First-principles data

## InGaZnO4 in a low-density amorphous state at 4.75 g/cm³, O atom (bonded to 1 In, 1 Ga and 1 Zn at 1.86 to 2.05 Å), defect-free, quenched sample 2
HSE06 on r2SCAN geometries results
remark: such values missed their lab check; a learned potential made the glass
nuclear quadrupole coupling constant C_Q of ¹⁷O: 4.75 MHz

## non-crystalline In–Ga–Zn oxide with [In]:[Ga]:[Zn] = 1:3:2, O atom (of a hydroxyl; neighbours Ga at 1.88 Å (which has 4 O), In at 2.14 Å (5 O); H at 1.007 Å; 1.01 Å from the defect) at interstitial H (charge +1; as a hydroxyl; nearest metals Ga at 2.4 Å, In at 2.7 Å, In at 2.7 Å, Ga at 3.0 Å and Zn at 3.3 Å)
DFT (r2SCAN) results
remark: such values missed their lab check; a learned potential made the glass
nuclear quadrupole coupling constant C_Q of ¹⁷O: 5.86 MHz
EFG asymmetry parameter η: 0.56